At the RPBE level, Ag2ScAl (Fm-3m) (remark: not checked against measurements) shows a squared Drude plasma energy of 21.7 eV². According to r²SCAN+rVV10//rev-vdW-DF2, CH3C(CH2)N adsorbed on N-terminated ε-TaN(10-11) (remark: the same calculation in rev-vdW-DF2 missed its lab check) has a formation energy (against CH4(g), NH3(g) and H2(g)) of 0.65 eV. According to r2SCAN, Cu on the Si site in α-quartz silicon(IV) oxide (remark: the spin is unsure) has a local moment on the Cu atom (charge -1, in its PAW sphere) of 1.03 μB and a local moment on the Cu atom (charge -2, in its PAW sphere) of 0.73 μB. At the harmonic transition-state theory on optB88-vdW//rev-vdW-DF2 level, the dissociation step *Mo(CH3)Cl3 → *MoCl3 + *CH3 on the (110) facet of Mo (remark: the same calculation in rev-vdW-DF2 missed its lab check on barriers; a bond is so stretched that an adsorbate may be little more than its pieces; further bonds break past the saddle) shows a log10 of the forward rate constant in s⁻¹ (200 °C) of 10.8, a log10 of the forward rate constant in s⁻¹ (300 °C) of 11.3 and a log10 of the forward rate constant in s⁻¹ (400 °C) of 11.6. At the PBEsol level, O-deficient, Ca-doped monoclinic Hf0.5Zr0.5O2 (P21/c), 3.12% of cation sites holding Ca and 1.56% of O sites empty for charge neutrality (in-plane lattice fixed to the polar phase's (001) plane at -2% biaxial strain, most stable orientation of this phase, one Zr16Hf15CaO63 special quasirandom structure) (remark: not checked against measurements) shows an energy relative to the polar Pca21 film of -35.8 meV per formula unit. At the r²SCAN+rVV10 level, the band of the bend of CH bonded to two C and Hf (mixed with the C-C stretch of CH bonded to two C and Hf; the 4th highest in wavenumber of 6 such; 2 modes per cell) at the reacting site after the step Si-H* + HfCp(NMe2)3 → Si-Hf(C5H5)(NMe2)2* + HNMe2 on dimerized Si(100) slab (2×1 reconstruction, one terminal H per dimer atom) (1.2 nm² supercell) (remark: not checked against measurements; this method's intensities are noisy on Si and Ge, and weak ones by twofold or more; the product may have lower forms) shows an infrared intensity (per cell, field normal to the surface) of 8.1 km/mol. According to B3LYP-D4/C-PCM with 12 explicit outer waters, [Ca(C2O4)(H2O)6] dissolved in water (dodecahedral, singlet, ligand bound by 2 carboxyl O; ligand, in any protonation state: oxalate) has a mean bond length from Ca to the ligand's carboxyl O of 2.415 Å, a mean bond length from Ca to water of 2.519 Å, a number of hydrogen bonds donated to the outer waters of 10 and a number of hydrogen bonds accepted from the outer waters of 7. According to PBEsol on rescaled r²SCAN geometries, a substrate-free layer, 0.84 nm thick, parallel to the (110) plane of rhodium aluminide (#221) (number of atomic layers N = 4) (remark: not checked against measurements) has an excess energy over the bulk crystal (0 K) of 0.409 eV/atom and an excess energy per nominal surface area (0 K) of 2.10 J/m². According to scalar-relativistic r²SCAN, a free pair of neutral silicon and tin atoms (lowest unrestricted SCF solution located) has an expectation value of S² (2.2 Å apart) of 2.01. According to PBEsol, B-doped wurtzite Al0.67Sc0.33N with B on 16.7% of cation sites (0 GPa, Al24Sc16B8N48 quasirandom supercell, single configuration, one polar domain) (remark: the same calculation in r2SCAN+rVV10 missed its lab check) has a piezoelectric constant d33 of 28.4 pm/V, a piezoelectric constant d31 of -10.0 pm/V, a piezoelectric constant d15 of -2.2 pm/V and a piezoelectric constant d33,f of a clamped film (along c) of 14.79 pm/V. At the r2SCAN level, F on C's site in 4H-SiC (P63mc) (4H polytype, charge -1, on the C site with 4 Si at 1.88 to 1.90 Å) shows a Bader charge of C (one atom 3.0 Å from the defect's centre) of -2.66 e, a Bader charge of C (one atom 3.1 Å from the defect's centre) of -2.66 e, a Bader charge of C (one atom 3.2 Å from the defect's centre) of -2.81 e, a Bader charge of C (one atom 3.3 Å from the defect's centre) of -2.82 e, a Bader charge of Si (one atom 3.3 Å from the defect's centre) of 2.73 e and a Bader charge of Si (one atom 4.3 Å from the defect's centre) of 2.70 e. At the transition-state theory with Eckart tunneling on ωB97M-V//ωB97X-D3(BJ) level, the gas-phase abstraction Ru(cymene)(tmm) + OH → Ru(cyclo[C(CH(CH2)(CH3))CHCHC(CH3)CHCH])(tmm) + H2O (cymene: p-cymene, tmm: trimethylenemethane) (remark: not checked against measurements) shows a log10 of the reaction probability per collision (100 °C, high-pressure limit) of -4.4, a log10 of the reaction probability per collision (200 °C, high-pressure limit) of -4.4, a log10 of the reaction probability per collision (300 °C, high-pressure limit) of -4.4 and a log10 of the reaction probability per collision (400 °C, high-pressure limit) of -4.4. According to r²SCAN with half a core hole, an O atom (neighbours In at 2.12 Å (which has 4 O), In at 2.19 Å (5 O), In at 2.26 Å (4 O), In at 2.46 Å (5 O); 2.33 Å from the defect) at an O vacancy (charge 0; the missing O was bonded to 4 In; nearest metals In at 1.5 Å, In at 2.1 Å, In at 2.2 Å, In at 2.6 Å and Zn at 3.7 Å) in amorphous indium gallium zinc oxide with an atomic ratio of In:Ga:Zn = 5:1:6 (remark: such values missed their lab check; a learned potential made the glass) has a shift of the onset of the O K-edge absorption (relative to the same atom without the defect) of -0.26 eV and a shift of the centroid of the O K-edge absorption (relative to the same atom without the defect) of -0.06 eV. At the PBEsol on HSE06 geometries level, Al on the Si site in hafnon (hafnium(IV) silicate) (charge +1, spin 1, about C2 symmetry, nucleus: O with 1 Si at 1.63 Å and 2 Hf at 2.11 to 2.32 Å, 2.75 Å from the atom with the most spin, mean of 2 alike) (remark: a lower, rearranged state exists; not a gapped ground state in this method) shows an isotropic ¹⁷O hyperfine coupling a of -1.54 MHz, an axial ¹⁷O hyperfine coupling b (A∥ = a + 2b) of -2.64 MHz, a quadrupole coupling eQVzz/h of ¹⁷O of 2.50 MHz and a net spin on the atom (in its Voronoi cell) of 0.044 electrons. According to r²SCAN-D4//ωB97X-D3(BJ), gaseous IrMe(CO) (name: carbonyl(methyl)iridium) (remark: not checked against measurements) has a vertical ionization energy of 8.04 eV, an adiabatic ionization energy of 8.04 eV, a vertical electron affinity of 0.88 eV and an anion vertical detachment energy of 2.65 eV. According to r²SCAN+rVV10, the reaction [C5H7O2]* + Mo(C6H6)2 → [C5H7O2]Mo(C6H6)* + C6H6 at a full inhibitor layer of acetylacetone (enol) (bound by Hacac + OH* → C5H7O2* + H2O; 3.6 per nm²) on OH-terminated amorphous Al2O3 (7.2 OH nm⁻²) (1.11 nm² surface unit cell) (remark: not checked against measurements; a structure isn't fully relaxed; from a constrained structure, not a true saddle; one patch of a glass that a learned potential made; the slab has a lower form; the top may be a constrained point on the way into the layer; the true top may be higher) has a transition-state energy (relative to the separated reactants) of 1.32 eV. At the transition-state theory on r²SCAN+rVV10 level, Au adatom on Au(111), ε_biax = −3% (remark: not checked against measurements; only a scale, as the barrier is under 3 kT) shows a rate per path of hopping in the easiest direction (25 °C) of 1.1e+11 s⁻¹, a rate per path of hopping in the easiest direction (100 °C) of 1.8e+11 s⁻¹, a rate per path of hopping in the easiest direction (250 °C) of 3.1e+11 s⁻¹ and a rate per path of hopping in the easiest direction (400 °C) of 4.3e+11 s⁻¹. At the optB88-vdW//rev-vdW-DF2 level, SiCl3N(CH3)2* → SiCl2N(CH3)2* + Cl* on the Si-terminated (10-11) surface of hexagonal MoSi2 (remark: the same calculation in rev-vdW-DF2 missed its lab check; the saddle is mainly another motion than the bond's breaking) shows an activation barrier from the adsorbed reactant of 0.75 eV and an energy of the transition state relative to the gas-phase reactant of -0.05 eV. According to RPBE//rev-vdW-DF2, dissociation of adsorbed SiBrI2 into SiBrI* and I* on Si-terminated TaSi2(10-12) (remark: not checked against measurements; the surface itself rearranges) has a reaction energy (each species adsorbed separately) of -0.20 eV. At the PBE0-D4//rev-vdW-DF2 level, bulk solid Ru(C5H5)2 (crystalline molecular solid, Pnma symmetry, primitive-cell Z = 4) (remark: the same calculation in rev-vdW-DF2 missed its lab check on differences between like compounds) shows a static sublimation energy (no vibrations) of 82.0 kJ/mol, a sublimation enthalpy at 298 K of 75.7 kJ/mol and a D4 dispersion part of the static sublimation energy of 83.8 kJ/mol. At the r²SCAN+rVV10 level, a pseudomorphically strained Ni thin film on an adsorbate-free cubic TaN(100) substrate (remark: this method missed its lab check on wetting; depends on the slab's thickness, as the crystal is unstable; includes a change of the substrate itself; a soft, vacancy-free slab, unlike the real crystal; the slab's layers can slide, which moves energies by 0.2 eV) shows an energy per atom to add monolayer 1 from the unstrained bulk metal (negative if it wets) of 0.73 eV, an energy per atom to add monolayer 2 from the unstrained bulk metal of -0.18 eV, a change in surface energy from the first monolayer, against the bulk metal of 1.21 J/m² and a binding energy per atom of the first monolayer against free atoms (positive if bound) of 4.12 eV. According to r2SCAN, Al on Ge's site in rutile GeO2 (P42/mnm) (charge -1, atom: Ge with 6 O at 1.85 to 1.91 Å, 2.8 Å from the defect) has a Bader charge of Ge (ground state) of 2.58 e and a change in the Bader charge of Ge (from the perfect crystal) of 0.00 e. According to r²SCAN+rVV10, the reaction O-H* + MoF6 → O-MoF5* + HF on β-Si3N4(0001) with 6.0 OH and 6.0 NH per nm² (1.50 nm² cell) (remark: the slab has a lower form) has a length of the new Mo-O bond in the product of 1.83 Å. At the scalar-relativistic CCSD(T) level, a free pair of neutral gold and lead atoms (lowest state found, impact parameter b = 0, vs. E_cm) (remark: not checked against measurements) shows a distance of closest approach (at 300 eV) of 1.068 Å.